DFT results

Task: estimate the ωB97M-V/SMD//B3LYP-D4 with no outer waters result for aqueous [Sb(C6H4O2)(OH)4]⁻ (octahedral, singlet, ligand bound by 2 phenolic O; ligand, in any protonation state: catecholate).
Answer: HOMO energy level (E_HOMO) -7.860 eV, E(LUMO) (may correspond to a diffuse state) 0.404 eV, Gibbs energy of solvation in a continuum solvent -261.9 kJ/mol and μ about the COM 0.93 D

Task: estimate the ωB97M-V/SMD//B3LYP-D4 with no outer waters result for aqueous-phase [Pt(NH3)(OH)4(H2O)] (octahedral, singlet).
Answer: HOMO energy level (E_HOMO) -9.859 eV, E(LUMO) (may correspond to a diffuse state) 0.469 eV, Gibbs energy of solvation in a continuum solvent -154.8 kJ/mol and dipole moment 8.32 D

Q: What does ωB97M-V/SMD//B3LYP-D4 with no outer waters give for [Cu(C5H7O2)2]- (solvent: water) (distorted trigonal planar, singlet, ligand bound by 1 C and 2 carbonyl O; ligand, in any protonation state: acetylacetonate)?
A: The HOMO energy level (E_HOMO) is -8.123 eV, the E(LUMO) (may correspond to a diffuse state) is 0.908 eV, the Gibbs energy of solvation in a continuum solvent is -259.8 kJ/mol and the μ about the COM is 13.26 D.

Task: estimate the ωB97M-V/SMD//B3LYP-D4 with no outer waters result for [Rh(C3H4N2)(OH)(H2O)4]2+ in water (octahedral, singlet, ligand bound by 1 ring N, protonated at ring N; ligand, in any protonation state: pyrazole).
Answer: HOMO energy level (E_HOMO) -9.890 eV, E(LUMO) (may correspond to a diffuse state) -0.058 eV, Gibbs energy of solvation in a continuum solvent -869.8 kJ/mol and μ about the COM 6.26 D

Q: What does ωB97M-V/SMD//B3LYP-D4 with no outer waters give for aqueous-phase [Fe(C2H3O2)2(H2O)4] (octahedral, quintet, ligand bound by 2 carboxyl O; ligand, in any protonation state: acetate)?
A: The HOMO energy level (E_HOMO) is -8.251 eV, the E(LUMO) (may correspond to a diffuse state) is 0.621 eV, the Gibbs energy of solvation in a continuum solvent is -140.5 kJ/mol and the dipole moment is 9.31 D.

Q: What does ωB97M-V/SMD//B3LYP-D4 with no outer waters give for [Ce(H2PO4)2(H2O)7]2+ in water (tricapped trigonal prismatic, singlet, ligand bound by 2 phosphoryl O, protonated at phosphoryl O ×4; ligand, in any protonation state: phosphate)?
A: The HOMO energy level (E_HOMO) is -11.050 eV, the E(LUMO) (may correspond to a diffuse state) is -2.785 eV, the Gibbs energy of solvation in a continuum solvent is -1128.8 kJ/mol and the μ about the COM is 38.20 D.

Q: What does ωB97M-V/SMD//B3LYP-D4 with no outer waters give for aqueous-phase [Hf(C6H4NO2)(OH)3(H2O)2] (capped octahedral, singlet, ligand bound by 1 carboxyl O and 1 ring N; ligand, in any protonation state: picolinate)?
A: The HOMO energy level (E_HOMO) is -9.977 eV, the E(LUMO) (may correspond to a diffuse state) is 0.186 eV, the Gibbs energy of solvation in a continuum solvent is -162.5 kJ/mol and the dipole moment is 9.01 D.

Task: estimate the ωB97M-V/SMD//B3LYP-D4 with no outer waters result for aqueous-phase [Mn(C6H5O7)(H2O)3] (octahedral, quintet, ligand bound by 1 alcohol O and 2 carboxyl O, protonated at carboxyl O; ligand, in any protonation state: citrate).
Answer: HOMO energy level (E_HOMO) -9.650 eV, E(LUMO) (may correspond to a diffuse state) -1.146 eV, Gibbs energy of solvation in a continuum solvent -316.6 kJ/mol and dipole moment 25.17 D

Q: What does ωB97M-V/SMD//B3LYP-D4 with no outer waters give for aqueous-phase [Mn(C2H3O2)2(H2O)3] (distorted octahedral, sextet, ligand bound by 3 carboxyl O; ligand, in any protonation state: acetate)?
A: The HOMO energy level (E_HOMO) is -8.950 eV, the E(LUMO) (may correspond to a diffuse state) is 0.609 eV, the Gibbs energy of solvation in a continuum solvent is -157.5 kJ/mol and the dipole moment is 11.60 D.

Task: estimate the ωB97M-V/SMD//B3LYP-D4 with no outer waters result for aqueous [Pt(C3H4N2)(OH)4(H2O)] (octahedral, singlet, ligand bound by 1 ring N, protonated at ring N; ligand, in any protonation state: imidazole).
Answer: HOMO energy level (E_HOMO) -9.385 eV, E(LUMO) (may correspond to a diffuse state) 0.474 eV, Gibbs energy of solvation in a continuum solvent -163.3 kJ/mol and dipole moment 12.74 D

Task: estimate the ωB97M-V/SMD//B3LYP-D4 with no outer waters result for aqueous [Rh(C2H4NO2)(H2O)4]²⁺ (octahedral, singlet, ligand bound by 1 amine N and 1 carboxyl O; ligand, in any protonation state: glycinate).
Answer: HOMO energy level (E_HOMO) -10.645 eV, E(LUMO) (may correspond to a diffuse state) -0.243 eV, Gibbs energy of solvation in a continuum solvent -1034.3 kJ/mol and μ about the COM 18.86 D

Task: estimate the ωB97M-V/SMD//B3LYP-D4 with no outer waters result for aqueous [VO(C2H3O2)(H2O)4]⁺ (distorted octahedral, doublet, ligand bound by 1 carboxyl O; ligand, in any protonation state: acetate).
Answer: HOMO energy level (E_HOMO) -10.261 eV, E(LUMO) (may correspond to a diffuse state) 0.153 eV, Gibbs energy of solvation in a continuum solvent -369.0 kJ/mol and μ about the COM 13.67 D